| Formula | Space group | Method | Remark | Electron effective mass [electron masses] |
|---|---|---|---|---|
| monoclinic Cs4H4TeSSe2 | Cm, #8 | rMS-RPBEl | doubtful: it relaxed to a cell whose proportions differ from the given one's by over 8% | 0.48 |
| NiSe6IBr | P1 | MS1 | - | 0.88 |
| orthorhombic ordered Mg0.4Zn0.2Cd0.4O | Imm2, #44 | r2SCAN | - | 0.24 |
| monoclinic SnRbCsBrCl3I2 | C2, #5 | r2SCAN | - | 0.50 |
| trigonal rubidium silver titanium fluoride RbAgTiF6 | P312, #149 | LDA | doubtful | 3.19 |
| orthorhombic platinum tin selenide PtSnSe | Pca21, #29 | PBEsol | doubtful: the gap is so narrow that the bands may be inverted | 0.15 |
| rhombohedral LaSrAsS | R3m, #160 | PBEsol | - | 0.31 |
| orthorhombic CaB2S4 | Cccm, #66 | PBEsol | - | 0.59 |
| monoclinic ordered In0.75Ga0.25Te0.25Se0.25S0.5 | Pm, #6 | EV93 | - | 0.41 |
| rhombohedral potassium hexafluororuthenate(V) | R-3, #148 | LDA | doubtful | 6.97 |
| monoclinic ordered LiZnAs0.5P0.5 | Cm, #8 | vdW-DF2 | doubtful: the gap is so narrow that the bands may be inverted | 0.03 |
| CuMg2As2O8 | P-1 | PBEsol | doubtful: two programs disagree under PBEsol | 6.53 |
| AgHg2BSe2S2 | Pmn21 | r2SCAN | - | 0.09 |
| monoclinic Zn7Se4S2Te | Cm, #8 | r2SCAN+D3(BJ)-ATM | - | 0.14 |
| K2SrZn2S4 | C2/m | r2SCAN | - | 0.31 |
| hexagonal NaBrCl2 | P63/mmc, #194 | LDA | - | 0.57 |
| orthorhombic ordered Mg0.5Zn0.5Se | Pmn21, #31 | LAK | - | 0.18 |
| rhombohedral lanthanum bismuth gallium oxide LaBiGa2O6 | R3, #146 | LDA | - | 0.44 |
| Li2CdSiSeTe3 | Cm | r2SCAN | doubtful | 0.26 |
| tetragonal LaYGeMoO8 | I-4, #82 | PBEsol | doubtful | 2.60 |
| CaGeF6 | R-3m | PBEsol+D3 | - | 0.59 |
| monoclinic LaRbKSbSe4 | P2/m, #10 | MS-B86bl | doubtful | 0.31 |
| triclinic cadmium magnesium zinc telluride Cd2Mg3ZnTe6 | P1, #1 | PBEsol+U | - | 0.12 |
| cubic LiRbSeO4 | F-43m, #216 | LAK | - | 0.57 |